First-principles data

At the r²SCAN+rVV10 level, tetragonal MgAl2Se4 (#121) shows an elastic constant (C11) of 65.7 GPa, an elastic constant (C12) of 49.4 GPa, an elastic constant (C13) of 28.0 GPa, an elastic constant (C33) of 55.7 GPa, an elastic constant (C44) of 24.0 GPa and an elastic constant (C66) of 46.0 GPa.
At the r2SCAN level, triclinic AgAu2Al2 (#2) shows an elastic constant (C24) of -1.1 GPa, an elastic constant (C25) of 8.5 GPa, an elastic constant (C26) of -3.9 GPa, an elastic constant (C34) of 9.9 GPa, an elastic constant (C35) of 14.2 GPa and an elastic constant (C36) of -4.1 GPa.